Calculated properties

Q: What does DFT-PBEsol give for diffusion of oxygen-site carbon via oxygen vacancies in ZnO (path: the lowest for long-range travel, charge 0) (remark: not checked against measurements)?
A: The migration energy barrier is 1.66 eV.

Task: estimate the transition-state theory on r2SCAN+rVV10 result for tetrakis(dimethylamido)hafnium adsorbed on a full inhibitor layer of butanethiol (bound by BuSH → C4H9S* + ½ H2; 6.1 per nm²), less one molecule per cell, on bare copper(111) (1.48 nm² periodic slab, gas held at 10 Pa) (remark: not checked against measurements; with estimated vibrations).
Answer: log10 of the fractional coverage of physisorbed or chemisorbed intact molecules in equilibrium with the gas at 250 °C, not counting reactions -9.4

Task: estimate the a mean-field microkinetic model on RPBE//rev-vdW-DF2 (worse than guessing on published processes) result for thermal ALD of Ru on Ru(0001) from RuO4, then NH3 (doses: 10 Pa for 2 s then 100 Pa for 10 s, with 5 s purges) (remark: this model missed its lab check; etching; that may be false, as this functional puts deposition too far uphill; etching may be this functional's error).
Answer: net areal density of Ru atoms added per cycle at 400 °C -1.5 atoms/nm²

Task: estimate the ωB97M-V//ωB97X-D3(BJ) result for the loss of F⁻ from SF<sub>3</sub>Cl on gas-phase electron attachment to leave neutral SF<sub>2</sub>Cl (remark: not checked against measurements).
Answer: reaction threshold energy from thermochemistry at 0 K 0.46 eV

Task: estimate the DFT-r2SCAN result for an In atom (bonded to 4 O; to 5 O without the defect; 3.84 Å from the defect) at an O vacancy holding one H (charge +1; as H on metal; the missing O was bonded to 1 In, 1 Ga and 2 Zn; nearest metals Ga at 1.7 Å, Zn at 2.1 Å, In at 2.5 Å, Zn at 2.8 Å and Zn at 3.5 Å) in amorphous mixed oxide of indium, gallium and zinc in the atomic proportions 4:2:3 (remark: such values missed their lab check, which had only other elements; a learned potential made the glass).
Answer: ¹¹⁵In quadrupolar coupling constant C_Q 268 MHz and electric field gradient asymmetry parameter 0.70

Task: estimate the DFT-HSE06 result for interstitial O near the interface of Si4O5N2 on Si(001) (1.0 Å into the Si from interface 2, bonded to 2 Si at charge 0) (remark: one site in one model; shallow levels aren't counted).
Answer: stable defect charge state q from VBM to CBM of Si 0.00 e

Q: What does ωB97M-V//r2SCAN+rVV10 give for SiPh(OMe)3 adsorbed on Si(100)-(2×1), with one OH and one H on each dimer, and every OH on the same side of the row (molecular adsorption, coverage 0.42 nm⁻²) (remark: not checked against measurements)?
A: The ΔE<sub>ads</sub> (negative means binding) is -0.95 eV.

Q: What does DD-PBE0 on HSE06 geometries give for W<sub>i</sub> in α-Al<sub>2</sub>O<sub>3</sub> (charge +1, spin 1/2, about Ci symmetry, nucleus: Al with 6 O at 1.83 to 1.98 Å, 3.69 Å from the atom with the most spin, mean of 2 alike) (remark: the sign means little, as η is near 1)?
A: The aluminum-27 nuclear quadrupole coupling eQV_zz/h is 3.07 MHz.

Task: estimate the DFT-HSE06 result for O vacancy in a-InGaZnO<sub>4</sub> (mean over 5 sites with 2 In + 1 Ga + 1 Zn around the O site, Fermi level at the conduction band minimum, against ½O2) (remark: a learned potential made the glass; not checked against measurements).
Answer: E^f (q = +2) 3.62 eV

Q: What does transition-state theory on RPBE with PBEsol's prefactor give for one adsorbed Rh atom on an Ir(110) substrate (remark: the same calculation in r2SCAN+rVV10 missed its lab check on barriers)?
A: The single-path hopping rate in the most favorable direction at 25 °C is 2.8 s⁻¹, the single-path hopping rate in the most favorable direction at 100 °C is 610 s⁻¹, the single-path hopping rate in the most favorable direction at 250 °C is 290000 s⁻¹ and the single-path hopping rate in the most favorable direction at 400 °C is 8.6e+06 s⁻¹.

Task: estimate the optB88-vdW//r2SCAN+rVV10 result for the reaction O-H* + Hf(NEtMe)4 → O-Hf(NEtMe)3* + HNEtMe (Hf(NEtMe)4 = tetrakis(ethylmethylamido)hafnium) at a full inhibitor layer of trimethoxy(propyl)silane (bound by Si(nPr)(OMe)3 + H* → SiC5H13O2* + CH4O; 2.8 per nm²), less one molecule per cell, on amorphous SiO<sub>2</sub> surface with an OH density of 4.1 nm⁻² (in-plane cell area 1.45 nm²) (remark: not checked against measurements; one patch of a glass that a learned potential made; the slab has a lower form).
Answer: reaction energy with the products still adsorbed, referenced to the separated reactants -1.85 eV and reaction energy including product desorption, relative to the separated reactants -0.96 eV

Task: estimate the scalar-relativistic ωB97M-V result for a free pair of neutral lutetium and iridium atoms (collision treated classically, repulsive wall only, lowest state found, as a function of relative translational energy) (remark: not checked against measurements).
Answer: momentum-transfer cross section at 100 eV 5.01 Å², momentum-transfer cross section at 300 eV 3.45 Å², momentum-transfer cross section at 1000 eV 2.12 Å² and momentum-transfer cross section at 3000 eV 1.26 Å²

Q: What does PBE0-D3(BJ)//ωB97X-D3(BJ) give for gaseous Si(NHtBu) (name: (tert-butylamido)silicon) (remark: not checked against measurements)?
A: The vertical ionisation energy (VIE) is 6.50 eV and the adiabatic ionization energy is 6.31 eV.

Task: estimate the r2SCAN on r2SCAN+rVV10 geometries result for an N atom (bonded to 3 H, and to Rh of the surface) of intact adsorbed NH3 on clean (111) surface of rhodium (adsorption density 1.01 nm⁻²).
Answer: ground-state Bader charge of N -1.20 e, atoms-in-molecules (AIM) charge on N with the core vacancy present and its charge counted -1.36 e and ΔN<sub>Bader</sub> of the adsorbate (core-hole state minus ground state, overestimates charge transfer) 0.50

Task: estimate the r2SCAN+rVV10 result for the etch step HCl(g) → Cl (on 1 Zr) + H (on 1 O) (HCl splitting its H-Cl bond, starting over Zr and O) on fluorinated monoclinic ZrO2(-111), with 18.0 F per nm² (1.33 nm² cell) (remark: not checked against measurements; the surface is metastable, as it has a lower form).
Answer: reactant adsorption energy (negative if bound) -0.39 eV and reaction energy ΔE<sub>r</sub> (product relative to isolated reactants) 0.49 eV

Task: estimate the DFT-HSE06 result for interstitial H near the interface of amorphous HfO2 on amorphous SiO2 (4.0 Å into the amorphous HfO2 from interface 2, bonded to 1 O at charge +1, bonded to 3 Hf at charge -1) (remark: one site in one model; shallow levels aren't counted; its depth differs with its charge).
Answer: stable charge state q at E<sub>F</sub> = E<sub>V</sub> (amorphous HfO<sub>2</sub>) 1 e and stable charge state at the CBM of amorphous HfO<sub>2</sub> -1 e